Q: What does r2SCAN on HSE06 geometries give for Ca on Zr's site next to a vacancy of O in monoclinic ZrO2 in P21/c (charge +1, spin 1/2, on the O site with 3 Zr at a mean 2.09 Å, about C1 symmetry, nucleus: Zr with 7 O at 2.05 to 2.25 Å, 2.25 Å from the atom with the most spin) (remark: this charge is never the stable one; the isotropic part is numerically unsure by about 3 MHz; the isotropic part lacks core polarization; in a test radical the isotropic part was over 25% off the all-electron value)?
A: The ⁹¹Zr isotropic hyperfine coupling constant is 9.70 MHz.